Calculated properties

Task: estimate the r2SCAN+rVV10 result for Dy-doped wurtzite GaN with Dy on 4.17% of cation sites (stress-free, one quasi-random Ga46Dy2N48 cell) (remark: not checked against measurements).
Answer: electromechanical coupling kt² 2.1 %

Task: estimate the r2SCAN result for interstitial O at the metastable form of the coincidence interface of IrAl(110) with O-terminated α-quartz SiO2(0001) (most stable site, one solute atom per 1.27 nm², matched at 10:6 surface cells, rotated by 0°, SiO2 strained by 1.4% and -0.6%) (remark: an idealized interface, with no sites tried inside the SiO2; the partner has distorted; the clean interface may be only metastable; the host has moments that may be an artifact).
Answer: shortest O-Al distance from the solute 1.79 Å, shortest O-Ir distance from the solute 2.18 Å, Bader charge of the O solute -1.50 e and Voronoi volume of the O solute 12.0 Å³